{"formula": "Mn3Cd2O8", "sg": "R-3m, #166", "xc": "r²SCAN", "calculated density [g/cm^3]": 5.83, "decomposition energy (negative if stable) [meV per atom]": 22, "E_coh [eV atom⁻¹]": 4.49}
{"formula": "Mn7TlO12", "sg": "Im-3, #204", "xc": "r²SCAN", "mean atomic volume [Å³ per atom]": 10.1}
{"formula": "Al2LiTe3I", "sg": "Cm, #8", "xc": "HSEsol", "mean atomic volume [Å³ per atom]": 32.1}
{"formula": "BHS", "sg": "R-3, #148", "xc": "r²SCAN", "net spin moment [μ_B/atom]": 0.00}
{"formula": "CsAgPo", "sg": "Cmcm", "xc": "PBE", "mean atomic volume [Å³ per atom]": 47.7}
{"formula": "ZnSr2O2I2", "sg": "I4/mmm, #139", "xc": "r2SCAN+rVV10", "modulus of elasticity in shear [GPa]": 23, "modulus of elasticity [GPa]": 58}
{"formula": "LiMgN (lithium magnesium nitride)", "sg": "I-4, #82", "xc": "r²SCAN", "net spin moment [μ_B/atom]": 0.00}
{"formula": "Rb3BO3 (rubidium orthoborate)", "sg": "R-3c, #167", "xc": "PBE", "mean atomic volume [Å³ per atom]": 25.3}
{"formula": "NbMnCl6", "sg": "R3, #146", "xc": "r2SCANh", "r2SCANh band gap [eV]": 1.32, "r²SCANh direct–fundamental gap difference [eV]": 0.10}
{"formula": "Cr3Fe2O12", "sg": "Pbcn, #60", "case": "element: Li", "xc": "r2SCAN+U", "mean binding energy of lithium atoms occupying interstitial voids [eV atom⁻¹]": 3.36, "mean lithium intercalation potential [V]": 3.36, "volumetric swelling on lithium uptake [%]": -1.8, "inserted Li per f.u.": 0.25, "energy above competing phases after full Li insertion [meV per atom]": 9}
{"formula": "In4Rh4La", "sg": "I4/mmm, #139", "xc": "r²SCAN", "ΔEf [eV atom⁻¹]": -0.58}
{"formula": "Zr2CrAg3", "sg": "Cm", "xc": "PBE", "mean atomic volume [Å³ per atom]": 19.2}